Calculated properties

* NiTiGe2 (Pmn21): GGA-PBEsol formation energy -0.40 eV atom⁻¹
* PbSb2O6-type CaSb2O6: r2SCAN+D3(BJ) formation energy -2.18 eV atom⁻¹
* Ti2YSi2 (P-3m1): GGA-PBEsol calculated energy band gap 0.00 eV
* TiZr2Hf3N6 (P2/m): GGA-PBEsol average distance from Ti to its 6 nearest neighbors 2.220 Å, average distance from Zr to its 6 nearest neighbors 2.256 Å